Calculated properties

r²SCAN gives As4HfNi2Pd2TiZr [Pm] an electrons per atom (filled shells, Hf 5d) of 3.2, a band centre from the Fermi level (filled shells, Hf 5d) of -3.29 eV, an electrons per atom (filled shells, Zr 4d) of 3.0, a band centre from the Fermi level (filled shells, Zr 4d) of -3.05 eV, an electrons per atom (filled shells, Ti 3d) of 3.0 and a band centre from the Fermi level (filled shells, Ti 3d) of -2.33 eV.

r²SCAN predicts that La4PdSn [P2_1/m] has a resistivity times mean free path along worst axis of 33.4 ×10⁻¹⁶ Ω m².

r²SCAN predicts that BaNiSn2Ge [I4mm] has a formation energy of -0.47 eV per atom.

r²SCAN predicts that GeRuS [Pmn2_1] has an energy above hull of 20 meV/atom, a cohesive energy of 4.86 eV/atom and a density of 7.15 g/cm³.

r²SCAN gives Mg2P7Rh12 [P-6] an electrons per atom (filled shells, Rh 4d) of 8.2, a band centre from the Fermi level (filled shells, Rh 4d) of -3.29 eV, an electrons per atom (filled shells, P 3p) of 3.5 and a band centre from the Fermi level (filled shells, P 3p) of -5.66 eV.

r2SCAN+rVV10 predicts that HgTe2Zn [Pmn2_1] has a calculated least direct gap of 0.48 eV and a calculated band gap with spin-orbit coupling of 0.30 eV.

r2SCAN+rVV10 predicts that RbKCd2P2 [P-3m1] has an electron density of states mass of 0.11 m_e, an effective density of conduction states at 300 K of 9.4e+17 per cm³, a distance to the next conduction band of 0.54 eV, a hole mass of 0.41 m_e, a hole density of states mass of 1.1 m_e and an effective density of valence states at 300 K of 2.7e+19 per cm³.

r²SCAN gives Cu3Ga16Sc4 [P4/mmm] a plasma frequency of 4.03 eV, a rms Fermi velocity of 5.27 ×10⁵ m/s, a resistivity times mean free path of 17.6 ×10⁻¹⁶ Ω m², a lowest plasma frequency of 3.37 eV, a highest plasma frequency of 4.32 eV and a resistivity times mean free path along best axis of 15.8 ×10⁻¹⁶ Ω m².

r²SCAN gives KNa4O5Sb [C2/m] a nearest neighbours (Sb–O) of 1.99 Å, a nearest neighbours (Na–O) of 2.24 Å and a nearest neighbours (K–O) of 2.59 Å.

r²SCAN gives GeMgNiRh [F-43m] a reflectance (450 nm) of 40 %, a reflectance (550 nm) of 44 %, a reflectance (633 nm) of 45 % and a reflectance (650 nm) of 45 %.

r²SCAN predicts that Y3Ir2AuIn3 [P-62m] has an electrons per atom (filled shells, In 5s) of 1.2, a band centre from the Fermi level (filled shells, In 5s) of -6.02 eV, an electrons per atom (filled shells, In 5p) of 2.2 and a band centre from the Fermi level (filled shells, In 5p) of -2.80 eV.

r²SCAN gives CrCo [Cm] a formation energy of 0.24 eV per atom.